First-principles data

(100)-oriented monoclinic Na$_{3}$InBi$_{2}$ surface [P2$_{1}$/c]
functional: r2SCAN+rVV10
surface energy per unit area: 0.47 J/m^2